Calculated properties

Crystal	Symmetry	Case	Theory	Result
ordered ZnSe0.875S0.125	F-43m, No. 216	carriers: both	HSE06	smallest vertical energy difference, up to 5 eV, between the electron band and the next band near the conduction band edge in HSE06 1.15 eV; mh* in the lightest direction (HSE06) 0.69 mₑ; HSE06-calculated hole mass mh along the highest-mass direction 0.69 mₑ; assured hole DOS mass mdh calculated with the HSE06 hybrid functional 1.05 mₑ; Nv*K* for holes (HSE06) 1.9; assured p-type complexity factor at the HSE06 level 1.9
TlBiTe2	R-3m, No. 166	carriers: electrons	HSE06	smallest vertical energy difference, up to 5 eV, between the electron band and the next band near the conduction band edge in HSE06 1.27 eV
ordered Mg0.5Cd0.5GeP2	I-4, No. 82	carriers: electrons	HSE06	smallest vertical energy difference, up to 5 eV, between the electron band and the next band near the conduction band edge in HSE06 0.04 eV